r²SCAN gives Sc2Ru2Ga (Immm) an unscreened intraband plasma energy of 3.94 eV, a lowest bare plasma energy over all polarisations of 3.31 eV, an energy of the lowest-lying plasmon of 13.43 eV, a solar absorptivity of the opaque material of 42 %, a T_vis of a 10 nm film of 22 % and a width of the photon-energy range with hyperbolic dispersion of 0.00 eV. r2SCAN+rVV10 gives ZnLa3O (Imma) an unscreened intraband plasma energy of 3.00 eV, a lowest bare plasma energy over all polarisations of 2.94 eV, an energy of the lowest-lying plasmon of 8.28 eV, a plasmonic FOM (−Re ε/Im ε) at 633 nm of 0.31, a solar absorptivity of the opaque material of 38 % and a T_vis of a 10 nm film of 24 %. r²SCAN gives In3Zn8La3 (Immm) an unscreened intraband plasma energy of 3.50 eV, a lowest bare plasma energy over all polarisations of 2.53 eV, an energy of the lowest-lying plasmon of 12.34 eV, a plasmonic FOM (−Re ε/Im ε) at 633 nm of 0.39, a solar absorptivity of the opaque material of 35 % and a T_vis of a 10 nm film of 21 %. r²SCAN gives Ru2NiSc3 (Cmmm) an unscreened intraband plasma energy of 5.20 eV, a lowest bare plasma energy over all polarisations of 5.00 eV, an energy of the lowest-lying plasmon of 11.69 eV, a solar absorptivity of the opaque material of 43 %, a T_vis of a 10 nm film of 34 % and a width of the photon-energy range with hyperbolic dispersion of 0.00 eV. r²SCAN predicts that Au8Ag2Y (C2/m) has an unscreened intraband plasma energy of 4.92 eV, a lowest bare plasma energy over all polarisations of 4.53 eV, a plasmonic FOM (−Re ε/Im ε) at 633 nm of 0.99, a solar absorptivity of the opaque material of 31 %, a T_vis of a 10 nm film of 34 % and a width of the photon-energy range with hyperbolic dispersion of 0.00 eV. r²SCAN predicts that AuAg2 (I4/mmm) has an unscreened intraband plasma energy of 8.77 eV, a lowest bare plasma energy over all polarisations of 8.07 eV, a plasmonic FOM (−Re ε/Im ε) at 633 nm of 8.3, a solar absorptivity of the opaque material of 13 %, a T_vis of a 10 nm film of 62 % and a width of the photon-energy range with hyperbolic dispersion of 0.00 eV. r²SCAN predicts that ordered CaAuGa0.5Al1.5 (Cm) has an unscreened intraband plasma energy of 4.50 eV, a lowest bare plasma energy over all polarisations of 3.97 eV, an energy of the lowest-lying plasmon of 13.38 eV, a solar absorptivity of the opaque material of 42 %, a T_vis of a 10 nm film of 22 % and a width of the photon-energy range with hyperbolic dispersion of 0.00 eV. r2SCAN+rVV10 gives Bi3Sr2 (Pnna) an unscreened intraband plasma energy of 2.89 eV, a lowest bare plasma energy over all polarisations of 1.40 eV, an energy of the lowest-lying plasmon of 11.67 eV, a plasmonic FOM (−Re ε/Im ε) at 633 nm of 0.02, a solar absorptivity of the opaque material of 51 % and a T_vis of a 10 nm film of 34 %. r²SCAN gives CuPd5Sb (P4/mmm) an unscreened intraband plasma energy of 5.56 eV, a lowest bare plasma energy over all polarisations of 5.20 eV, a plasmonic FOM (−Re ε/Im ε) at 633 nm of 0.31, a solar absorptivity of the opaque material of 35 %, a T_vis of a 10 nm film of 24 % and a width of the photon-energy range with hyperbolic dispersion of 0.00 eV. r²SCAN predicts that Ru4Cu3LaO12 (Im-3) has an unscreened intraband plasma energy of 2.03 eV, a solar absorptivity of the opaque material of 65 %, a T_vis of a 10 nm film of 58 % and an average interband contribution to Im(ε) in the 800–2500 nm range of 9.7. r²SCAN gives LuThPd2 (Amm2) an unscreened intraband plasma energy of 4.18 eV, a lowest bare plasma energy over all polarisations of 3.63 eV, an energy of the lowest-lying plasmon of 12.70 eV, a plasmonic FOM (−Re ε/Im ε) at 633 nm of 0.06, a solar absorptivity of the opaque material of 42 % and a T_vis of a 10 nm film of 32 %. r²SCAN predicts that Pd8BaP2 (C2/m) has an unscreened intraband plasma energy of 3.61 eV, a lowest bare plasma energy over all polarisations of 2.58 eV, a plasmonic FOM (−Re ε/Im ε) at 633 nm of 0.06, a solar absorptivity of the opaque material of 42 %, a T_vis of a 10 nm film of 25 % and a width of the photon-energy range with hyperbolic dispersion of 0.00 eV. r²SCAN gives SnGa3Pd4La2 (P-4m2) an unscreened intraband plasma energy of 4.26 eV, a lowest bare plasma energy over all polarisations of 2.97 eV, an energy of the lowest-lying plasmon of 12.29 eV, a plasmonic FOM (−Re ε/Im ε) at 633 nm of 0.85, a solar absorptivity of the opaque material of 35 % and a T_vis of a 10 nm film of 39 %. r²SCAN predicts that ordered Hf0.5Ti0.5B2 (P6/mmm) has an unscreened intraband plasma energy of 4.13 eV, a lowest bare plasma energy over all polarisations of 3.73 eV, an energy of the lowest-lying plasmon of 22.78 eV, a solar absorptivity of the opaque material of 43 %, a T_vis of a 10 nm film of 21 % and a width of the photon-energy range with hyperbolic dispersion of 0.00 eV. r²SCAN gives ScZrIrCu (F-43m) an unscreened intraband plasma energy of 4.10 eV, an energy of the lowest-lying plasmon of 14.13 eV, a plasmonic FOM (−Re ε/Im ε) at 633 nm of 0.07, a solar absorptivity of the opaque material of 45 %, a T_vis of a 10 nm film of 38 % and an average interband contribution to Im(ε) in the 800–2500 nm range of 35. r²SCAN predicts that ZnY2Ca (P4/mmm) has an unscreened intraband plasma energy of 1.48 eV, an energy of the lowest-lying plasmon of 11.28 eV, a plasmonic FOM (−Re ε/Im ε) at 633 nm of 0.43, a solar absorptivity of the opaque material of 41 %, a T_vis of a 10 nm film of 34 % and a width of the photon-energy range with hyperbolic dispersion of 0.00 eV.